When B on Ga's site next to a vacancy of Ga in zinc-blende GaAs (space group F-43m) (charge 0, spin 3/2, about Cs symmetry, nucleus: As with 4 Ga at 2.45 to 2.47 Å, 7.27 Å from the atom with the most spin, mean of 2 alike) is calculated with DD-PBE0 on HSE06 geometries (remark: the ground state is unsure; the isotropic part lacks core polarization), the isotropic ⁷⁵As hyperfine coupling a is 10.3 MHz and the axial ⁷⁵As hyperfine coupling b (A∥ = a + 2b) is 5.36 MHz.